First-principles data

With SevenNet-0 (machine-learned potential), we obtain for CuPt-ordered In2AsSb a formation energy of -0.16 eV per atom.

Calculations on BeHgZn3Se5 (C222) (C2 chemical order, 40% hetero-pairs) with hybrid DFT (HSE06) yield a formation energy of -0.73 eV per atom.